First-principles data

compound; space group; case; functional; remark; result
IrGaGe2; Cmcm, no. 63; (110) surface plane, 10.7 Å film; r2SCAN+SOC; -; work function 4.55 eV
Mg2Cd3Se3Te2; R3m, no. 160; (11-20) surface plane, 8.8 Å film; r2SCAN+rVV10; -; electron affinity 3.82 eV
GaSiO3; P-31m; (11-20) surface, 4.7 Å film; HSE; doubtful: the cells may differ in a second way, such as a distortion that only some of them made, so their differences needn't come from the stated change; electron affinity 3.06 eV
Ba4SSe3; R-3m; (11-20) surface, 9.2 Å film; r2SCAN+D4; -; calculated band gap 2.34 eV
IrGeSe; P21, no. 4; (001) surface plane, 14.2 Å film; HSE12s; -; calculated band gap 0.00 eV
RbAu2PSe4; I222, no. 23; -; HSE; -; calculated smallest direct gap 2.281 eV
Mn3FeSi4; R3, no. 146; gold-on-iron substitution, 1 in 4; PBEsol+DMFT; -; "largest lasting moment of a d shell in the paramagnet 0.636 μB; largest instantaneous moment of a d shell 1.947 μB"
NaLa2TlSe2S2; P2/m, no. 10; -; MN15-L; -; mean electron effective mass 0.67 electron masses
Ag2CuSiS4; I-4, no. 82; -; r²SCAN; -; density of states within about 0.4 eV of the Fermi level 0.544 states/eV per atom
MoN (molybdenum mononitride); P63/mmc, no. 194; iron-on-molybdenum substitution (site 2 of 2), 1 in 16; BEEF-vdW; -; substitution energy 1.00 eV
NiAuSn6; R-3, no. 148; -; GGA-PBEsol; -; volume 23.5 Å³ per atom
In4PAs2Sb; I-42m, no. 121; tin-on-indium substitution, 1 in 16; r²SCAN; -; "lattice constant a 6.204 Å; lattice constant c 12.29 Å; mean distance from the doped site to its 4 nearest neighbours 2.709 Å; change in volume per atom 0.953 %"